DFT results

monoclinic Cr1 Rb1 Se4 Sn1 (space group No. 6) was studied in r²SCAN+rVV10, where its DOS effective mass of electrons mde equals 0.84 m0, its minimum directional electron effective mass equals 0.33 m0, its heaviest principal electron mass equals 4.45 m0, its CB to CB+1 separation ΔE at the CBM k-point equals 1.34 eV, its hole DOS mass equals 3.74 m0 and its hole effective mass in the lightest direction equals 0.46 m0.
Lu2O2IBr (space group P4/nmm) was studied in DFT-r2SCAN, where its DOS effective mass of electrons mde equals 3.91 m0, its minimum directional electron effective mass equals 1.38 m0, its CB to CB+1 separation ΔE at the CBM k-point equals 0.00 eV, its hole DOS mass equals 4.13 m0, its hole effective mass in the lightest direction equals 0.46 m0 and its splitting between the top two valence bands at the VBM equals 0.06 eV.